First-principles data

We ran HSE06-D3(BJ)//r2SCAN+rVV10 on the reaction O-Ta(NMe2)4* + H2O + H2O → O-Ta(NMe2)3(OH)* + HNMe2 + H2O (co-reactant's ligand exchange; following O-H* + Ta(NMe2)5 → O-Ta(NMe2)4* + HNMe2; the grafted Ta is bonded to one O of the surface) on (101)-oriented alpha-cristobalite SiO2 with a silanol number of 4.9 OH/nm2 (all single silanols) (1.63 nm² cell) and found that its calculated gap of the thin slab with its surface states (before the step) is 4.72 eV, its highest occupied level of the slab (before the step, relative to vacuum) is -5.68 eV, its lowest unoccupied level of the slab (before the step, relative to vacuum) is -0.96 eV, its calculated gap of the thin slab with its surface states (at the transition state) is 4.05 eV, its calculated gap of the thin slab with its surface states (after the step, with any gaseous product gone) is 4.59 eV and its highest occupied level of the slab (after the step, with any gaseous product gone, relative to vacuum) is -5.74 eV.
When the reaction SH* → S* + H* (decomposition of an adsorbed fragment; the group's H moves to a surface P atom that is three or more bonds from its site, and its S atom bonds to a surface Ga atom that is two bonds from its site) at two bonded surface atoms (Ga-SH and P-H) on otherwise clean GaP(110) (1.25 nm² cell) is calculated with HSE06-D3(BJ)//r2SCAN+rVV10 (remark: its k-points omit Γ, so the gap may be too wide), the calculated gap of the thin slab with its surface states (before the step) is 2.39 eV, the highest occupied level of the slab (before the step, relative to vacuum) is -6.07 eV, the lowest unoccupied level of the slab (before the step, relative to vacuum) is -3.69 eV and the calculated gap of the thin slab with its surface states (with the products adsorbed) is 2.22 eV.